DFT results

Q: What does HISS give for orthorhombic AgMn2Pt in F222?
A: The average DOS within approximately ±0.4 eV of the Fermi level is 0.256 states/eV per atom, the spin polarisation in the vicinity of the Fermi level is -5.71 % and the maximum atom-resolved spin moment is 4.553 Bohr magnetons.

Q: What does WC give for the neutral v_P defect in hexagonal BaPPd in P-6m2 (supercell of 24 atoms) (remark: doubtful)?
A: The average DOS within approximately ±0.4 eV of the Fermi level is 0.444 states/eV per atom.

Q: What does DFT-r2SCAN give for AsSe in Fm-3m?
A: The average DOS within approximately ±0.4 eV of the Fermi level is 0.539 states/eV per atom.

Task: estimate the DFT-PBEsol result for the W_Ta defect in monoclinic Nb4Si5Ta2 in C2/c (1-in-8 replacement).
Answer: average DOS within approximately ±0.4 eV of the Fermi level 0.521 states/eV per atom

Q: What does r2SCAN+SOC give for orthorhombic CuRu6Ta5 in Immm?
A: The average DOS within approximately ±0.4 eV of the Fermi level is 0.707 states/eV per atom.

Q: What does r2SCAN+SOC give for the Ga_In defect in hexagonal In3Sc10Te3 in P-62m (1-in-6 replacement)?
A: The average DOS within approximately ±0.4 eV of the Fermi level is 0.767 states/eV per atom.

Task: estimate the MS-B86bl result for a neutral Pt interstitial in BaPt4Pd8 in C2/m (26-atom cell).
Answer: average DOS within approximately ±0.4 eV of the Fermi level 1.101 states/eV per atom

Task: estimate the DFT (LDA) result for In3AlAs4 in R-3m.
Answer: average DOS within approximately ±0.4 eV of the Fermi level 0.481 states/eV per atom